crystal & symmetry & system & theory & remark & result & expt. \\
\hline
rhombohedral dibismuth tritelluride (Bi$_{2}$Te$_{3}$) & R$\bar{3}$m, #166 & two-dimensional crystal, 2 layers & DFT-r2SCAN & - & ionization energy 5.09 eV & Bi2Te3 (R-3m): ionisation energy = 5.3 eV (photoemission threshold) \\
trigonal MgZn$_{3}$O$_{4}$(11$\bar{2}$0) & P3m1, #156 & 8.2 Å film & PBE+D3 & - & ionization energy 5.95 eV & - \\
4H-gallium monoselenide & - & two-dimensional crystal, 3 layers & PBE+D3(BJ) & - & mean nearest-neighbour (NN) spacing 2.468 Å; geometric thickness (center to center of the outermost atoms) 20.77 Å; mean layer spacing 7.967 Å & - \\
trigonal MgCdZnO$_{3}$ & P3m1, #156 & neutral Mg-site vacancy (V$_{\mathrm{Mg}}$), 24-atom cell & DFT-PBE & - & calculated max. energy gap near E$_{F}$ 0.615 eV; calculated HOMO-LUMO gap 0.000 eV & - \\
ordered InTe0.25Se0.25S0.5 & Pm, #6 & isolated sheet, 2 layers & r2SCAN+D4 & doubtful & ionization energy 6.09 eV & - \\
Li3SbO4 & I4/mmm & (100) surface, 6.2 Å film & DFT-PBEsol & - & ionization energy 5.71 eV & - \\
vacancy-ordered double perovskite rubidium chloroplatinate & - & Se replacing Cl (Se$_{\mathrm{Cl}}$), 16.7% Se & DFT-PBEsol & - & calculated max. energy gap near E$_{F}$ 0.427 eV; calculated HOMO-LUMO gap 0.000 eV & - \\
cubic Ba$_{2}$ZrTiO$_{6}$ & Fm$\bar{3}$m, #225 & Sb replacing Zr (Sb$_{\mathrm{Zr}}$), 1 in 4 & DFT-r2SCAN & - & cell length a 8.202 Å; mean dopant-site bond length (CN = 6) 2.115 Å; change in cell volume per atom 0.244 % & - \\